crystal; symmetry; theory; volume deformation potential a_V of the HSE06 gap [eV]; HSE06 volume deformation potential of the minimum direct band gap [eV]
BaKP; F-43m; HSE06 under pressure (with r²SCAN's cells and pressures); -2.20; 0.33